{"compound": "ScAlSi2O7", "space_group": "C2", "method": "MACE-MPA-0 (machine-learned potential)", "E_f [eV atom⁻¹]": -3.16}